Calculated properties

Q: What does HSE06 give for Hf₃PtS₃Se₅ (No. 156)?
A: The computed energy gap is 0.74 eV.